* bare tungsten(110), reaction [CH2O]* + Mo(NtBu)2(NMe2)2 → NMe2* + [CH2O]Mo(NtBu)2(NMe2)* (Mo(NtBu)2(NMe2)2 = bis(tert-butylimido)bis(dimethylamido)molybdenum) at a full inhibitor layer of trimethoxy(propyl)silane (bound by Si(nPr)(OMe)3 → SiC5H13O2* + CH2O* + ½ H2; 2.0 per nm²), 1.48 nm² of surface per supercell: r2SCAN+rVV10 (remark: an unconfirmed saddle) Bader charge of the reacting W atom at the transition state 0.66 e, Bader charge of the reacting O atom at the transition state -1.15 e, Bader charge of the reacting Mo atom at the transition state 2.23 e, Bader charge of the reacting N atom at the transition state -1.16 e